We ran r2SCAN+SOC on the (110) surface of InAu2Sb (P4/mmm) (5.6 Å film) (remark: doubtful) and found that its DOS within ~0.2 eV of EF is 0.429 states/eV per atom.

When the (110) facet of tetragonal CuRh8 (I4/mmm, tetragonal) (11.3 Å slab) is calculated with optB86b-vdW, the DOS within ~0.2 eV of EF is 1.723 states/eV per atom.